Computed values

- Ru<sub>2</sub>WGa (Fm-3m): DFT (r2SCAN) states at the Fermi level per eV per atom of its element (Ru 4d) 0.96, states at the Fermi level per eV per atom of its element (W 5d) 1.61, states at the Fermi level per eV per atom of its element (Ga 4s) 0.042, states at the Fermi level per eV per atom of its element (Ga 4p) 0.14
- CaMnRhAs2 (I-4m2): DFT (r2SCAN) states at the Fermi level per eV per atom of its element (Ca 3d) 0.19, states at the Fermi level per eV per atom of its element (Mn 3d) 0.35, states at the Fermi level per eV per atom of its element (Rh 4d) 0.63, states at the Fermi level per eV per atom of its element (As 4s) 0.038, states at the Fermi level per eV per atom of its element (As 4p) 0.33
- Ca<sub>2</sub>PtAg (Fm-3m): DFT (r2SCAN) states at the Fermi level per eV per atom of its element (Ca 3d) 0.57, states at the Fermi level per eV per atom of its element (Pt 5d) 0.12, states at the Fermi level per eV per atom of its element (Ag 4d) 0.020
- Hf<sub>5</sub>PdSn<sub>3</sub> (P6<sub>3</sub>/mcm): DFT (r2SCAN) states at the Fermi level per eV per atom of its element (Hf 5d) 0.93, states at the Fermi level per eV per atom of its element (Pd 4d) 0.19, states at the Fermi level per eV per atom of its element (Sn 5s) 0.015, states at the Fermi level per eV per atom of its element (Sn 5p) 0.11
- Ti3MoGa (C2/m): DFT (r2SCAN) states at the Fermi level per eV per atom of its element (Ti 3d) 0.89, states at the Fermi level per eV per atom of its element (Mo 4d) 0.38, states at the Fermi level per eV per atom of its element (Ga 4s) 0.025, states at the Fermi level per eV per atom of its element (Ga 4p) 0.24
- BaMgRhSi (P4/nmm): DFT (r2SCAN) states at the Fermi level per eV per atom of its element (Ba 5d) 0.53, states at the Fermi level per eV per atom of its element (Rh 4d) 0.15, states at the Fermi level per eV per atom of its element (Si 3p) 0.17
- Mo<sub>2</sub>MnB<sub>2</sub> (Immm): DFT (r2SCAN) states at the Fermi level per eV per atom of its element (Mo 4d) 0.62, states at the Fermi level per eV per atom of its element (Mn 3d) 0.83, states at the Fermi level per eV per atom of its element (B 2p) 0.084
- Ag<sub>4</sub>Bi<sub>3</sub>GeTe<sub>8</sub> (R-3m): r2SCAN+rVV10 states at the Fermi level per eV per atom of its element (Ag 4d) 0.084, states at the Fermi level per eV per atom of its element (Bi 6s) 0.063, states at the Fermi level per eV per atom of its element (Bi 6p) 0.043, states at the Fermi level per eV per atom of its element (Ge 4s) 0.22, states at the Fermi level per eV per atom of its element (Ge 4p) 0.046, states at the Fermi level per eV per atom of its element (Te 5s) 0.005
- La2RhAl3 (R-3m): DFT (r2SCAN) states at the Fermi level per eV per atom of its element (La 5d) 0.57, states at the Fermi level per eV per atom of its element (La 4f) 0.076, states at the Fermi level per eV per atom of its element (Rh 4d) 0.56, states at the Fermi level per eV per atom of its element (Al 3p) 0.21
- Zr<sub>2</sub>RhAu (P4/mmm): DFT (r2SCAN) states at the Fermi level per eV per atom of its element (Zr 4d) 0.97, states at the Fermi level per eV per atom of its element (Rh 4d) 0.68, states at the Fermi level per eV per atom of its element (Au 5d) 0.11
- Zr<sub>4</sub>FeZn (P4/mcc): DFT (r2SCAN) states at the Fermi level per eV per atom of its element (Zr 4d) 1.15, states at the Fermi level per eV per atom of its element (Fe 3d) 0.53, states at the Fermi level per eV per atom of its element (Zn 3d) 0.016
- Sc3Ni6In2 (Im-3m): DFT (r2SCAN) states at the Fermi level per eV per atom of its element (Sc 3d) 0.60, states at the Fermi level per eV per atom of its element (Ni 3d) 0.45, states at the Fermi level per eV per atom of its element (In 5s) 0.020, states at the Fermi level per eV per atom of its element (In 5p) 0.50
- Ca2RhPt3Ge4 (P-4m2): DFT (r2SCAN) states at the Fermi level per eV per atom of its element (Ca 3d) 0.28, states at the Fermi level per eV per atom of its element (Rh 4d) 0.43, states at the Fermi level per eV per atom of its element (Pt 5d) 0.23, states at the Fermi level per eV per atom of its element (Ge 4s) 0.047, states at the Fermi level per eV per atom of its element (Ge 4p) 0.33
- Ti<sub>4</sub>Nb<sub>2</sub>Ge<sub>3</sub>N<sub>3</sub> (C2/c): DFT (r2SCAN) states at the Fermi level per eV per atom of its element (Ti 3d) 0.81, states at the Fermi level per eV per atom of its element (Nb 4d) 0.67, states at the Fermi level per eV per atom of its element (Ge 4s) 0.025, states at the Fermi level per eV per atom of its element (Ge 4p) 0.24, states at the Fermi level per eV per atom of its element (N 2p) 0.068
- LaIrZn<sub>2</sub>Al (Imm2): DFT (r2SCAN) states at the Fermi level per eV per atom of its element (La 5d) 0.71, states at the Fermi level per eV per atom of its element (La 4f) 0.099, states at the Fermi level per eV per atom of its element (Ir 5d) 0.44, states at the Fermi level per eV per atom of its element (Zn 3d) 0.012, states at the Fermi level per eV per atom of its element (Al 3p) 0.52
- Ti<sub>3</sub>ReRh<sub>2</sub> (P4/mmm): DFT (r2SCAN) states at the Fermi level per eV per atom of its element (Ti 3d) 0.62, states at the Fermi level per eV per atom of its element (Re 5d) 0.12, states at the Fermi level per eV per atom of its element (Rh 4d) 0.53
- Sr<sub>2</sub>PdIn<sub>3</sub> (P6<sub>3</sub>/mmc): DFT (r2SCAN) states at the Fermi level per eV per atom of its element (Sr 4d) 0.39, states at the Fermi level per eV per atom of its element (Pd 4d) 0.22, states at the Fermi level per eV per atom of its element (In 5s) 0.059, states at the Fermi level per eV per atom of its element (In 5p) 0.42
- AuSc<sub>4</sub>N<sub>3</sub> (P6<sub>3</sub>/mmc): DFT (r2SCAN) states at the Fermi level per eV per atom of its element (Au 5d) 0.068, states at the Fermi level per eV per atom of its element (Sc 3d) 0.44, states at the Fermi level per eV per atom of its element (N 2p) 0.050
- Sc4GeAsSe2 (P2/m): DFT (r2SCAN) states at the Fermi level per eV per atom of its element (Sc 3d) 0.42, states at the Fermi level per eV per atom of its element (Ge 4s) 0.001, states at the Fermi level per eV per atom of its element (Ge 4p) 0.075, states at the Fermi level per eV per atom of its element (As 4s) 0.002, states at the Fermi level per eV per atom of its element (As 4p) 0.049, states at the Fermi level per eV per atom of its element (Se 4p) 0.046
- YScMg (Cmcm): DFT (r2SCAN) states at the Fermi level per eV per atom of its element (Y 4d) 1.05, states at the Fermi level per eV per atom of its element (Sc 3d) 0.84
- Cs<sub>2</sub>U<sub>2</sub>TiS<sub>6</sub> (C2/m): r2SCAN+rVV10 states at the Fermi level per eV per atom of its element (U 6d) 0.13, states at the Fermi level per eV per atom of its element (U 5f) 0.69, states at the Fermi level per eV per atom of its element (Ti 3d) 1.23, states at the Fermi level per eV per atom of its element (S 3p) 0.046
- Pt<sub>5</sub>Sb<sub>2</sub> (Cmcm): DFT (r2SCAN) states at the Fermi level per eV per atom of its element (Pt 5d) 0.50, states at the Fermi level per eV per atom of its element (Sb 5s) 0.11, states at the Fermi level per eV per atom of its element (Sb 5p) 0.33
- Cs<sub>2</sub>CuAmBr<sub>6</sub> (Fm-3m): r2SCAN+rVV10 states at the Fermi level per eV per atom of its element (Cu 3d) 0.78, states at the Fermi level per eV per atom of its element (Am 6d) 0.023, states at the Fermi level per eV per atom of its element (Am 5f) 2.34, states at the Fermi level per eV per atom of its element (Br 4p) 0.13
- TbCu4Ag (F-43m, #216): DFT (r2SCAN) states at the Fermi level per eV per atom of its element (Tb 5d) 1.08, states at the Fermi level per eV per atom of its element (Cu 3d) 0.18, states at the Fermi level per eV per atom of its element (Ag 4d) 0.026
- Ca5Bi (Cmmm): DFT (r2SCAN) states at the Fermi level per eV per atom of its element (Ca 3d) 0.52, states at the Fermi level per eV per atom of its element (Bi 6s) 0.007, states at the Fermi level per eV per atom of its element (Bi 6p) 0.13
- LaPt<sub>3</sub>B (Imma): DFT (r2SCAN) states at the Fermi level per eV per atom of its element (La 5d) 0.69, states at the Fermi level per eV per atom of its element (La 4f) 0.070, states at the Fermi level per eV per atom of its element (Pt 5d) 0.31, states at the Fermi level per eV per atom of its element (B 2p) 0.56
- Y2Ir3PtGe4 (P-4m2): DFT (r2SCAN) states at the Fermi level per eV per atom of its element (Y 4d) 0.48, states at the Fermi level per eV per atom of its element (Ir 5d) 0.33, states at the Fermi level per eV per atom of its element (Pt 5d) 0.19, states at the Fermi level per eV per atom of its element (Ge 4s) 0.021, states at the Fermi level per eV per atom of its element (Ge 4p) 0.23
- B20 rhodium silicide: DFT (r2SCAN) states at the Fermi level per eV per atom of its element (Rh 4d) 0.15, states at the Fermi level per eV per atom of its element (Si 3p) 0.058
- CoPd (R-3m): DFT (r2SCAN) states at the Fermi level per eV per atom of its element (Co 3d) 1.32, states at the Fermi level per eV per atom of its element (Pd 4d) 0.59
- Mn<sub>3</sub>Sn (Pm-3n): DFT (r2SCAN) states at the Fermi level per eV per atom of its element (Mn 3d) 0.62, states at the Fermi level per eV per atom of its element (Sn 5s) 0.019, states at the Fermi level per eV per atom of its element (Sn 5p) 0.21
- Y<sub>2</sub>Pt<sub>3</sub>P (Fmmm): DFT (r2SCAN) states at the Fermi level per eV per atom of its element (Y 4d) 0.34, states at the Fermi level per eV per atom of its element (Pt 5d) 0.15, states at the Fermi level per eV per atom of its element (P 3p) 0.20
- V6CrRu (Pm-3): DFT (r2SCAN) states at the Fermi level per eV per atom of its element (V 3d) 0.81, states at the Fermi level per eV per atom of its element (Cr 3d) 0.86, states at the Fermi level per eV per atom of its element (Ru 4d) 0.30